First-principles data

[r²SCAN+rVV10] V3Te2Se (space group R-3m): maximum local magnetic moment = 2.55 μB, μ_0M_s = 0.00 T, energetic preference for ferromagnetism over the lowest-lying alternative ordering = -158 meV per magnetic atom
[r2SCAN meta-GGA] ZnCoZr3 (space group Cmcm): maximum local magnetic moment = 1.70 μB, μ_0M_s = 0.00 T, magnitude of the spin polarisation P at the Fermi energy = 0.00 %, energetic preference for ferromagnetism over the lowest-lying alternative ordering = -27 meV per magnetic atom
[r2SCAN meta-GGA] MnHf (space group Pm-3m): maximum local magnetic moment = 3.29 μB, μ_0M_s = 0.78 T, magnitude of the spin polarisation P at the Fermi energy = 59 %, energetic preference for ferromagnetism over the lowest-lying alternative ordering = 4.3 meV per magnetic atom
[r2SCAN meta-GGA] Cr7Ge (space group P-4m2): maximum local magnetic moment = 2.70 μB, μ_0M_s = 0.23 T, magnitude of the spin polarisation P at the Fermi energy = 75 %
[r2SCAN meta-GGA] MnHfN (space group P21/m): maximum local magnetic moment = 3.21 μB, μ_0M_s = 0.00 T, magnitude of the spin polarisation P at the Fermi energy = 0.00 %, energetic preference for ferromagnetism over the lowest-lying alternative ordering = -11.9 meV per magnetic atom
[r2SCAN meta-GGA] Ga2Co2Gd (space group I4/mmm): maximum local magnetic moment = 7.15 μB, μ_0M_s = 0.00 T, magnitude of the spin polarisation P at the Fermi energy = 0.00 %, energetic preference for ferromagnetism over the lowest-lying alternative ordering = -6 meV per magnetic atom
[r²SCAN+U] FeCuTmSrO5 (space group P4mm) (remark: 4f moments left out): maximum local magnetic moment = 3.72 μB, μ_0M_s = 0.00 T, energetic preference for ferromagnetism over the lowest-lying alternative ordering = -128 meV per magnetic atom
[r²SCAN+U] MnBa2F7 (space group P-1): maximum local magnetic moment = 3.26 μB, μ_0M_s = 0.00 T, energetic preference for ferromagnetism over the lowest-lying alternative ordering = -19 meV per magnetic atom